RPBE//rev-vdW-DF2 gives an adlayer of NH2 on Si-terminated IrSi(011) (axes b < a < c) (1.57 nm² cell) (remark: not checked against measurements; the surface itself rearranges; may be far too high, as forms that rebuild the surface were set aside) a mean reaction energy per adsorbate for forming the adlayer from NH₃(g) and H₂(g), at 14.6 nm⁻² of 0.55 eV.